Computed values

Within DFT-r2SCAN, a neutral N vacancy (next to 4 In) in In3GaN3As (P3m1, trigonal) (32-atom cell) (remark: doubtful) is found to have a net spin moment of the cell of 0.002 μB and a largest spin moment on one atom of 0.000 μB.